Calculated properties

We ran HSE06 on LuTaSe4 (P2/c, monoclinic) ([010] axis strained uniaxially by -2%) and found that its longest Lu bond length in the first coordination shell is 3.002 Å and its average transverse strain is 0.641 %.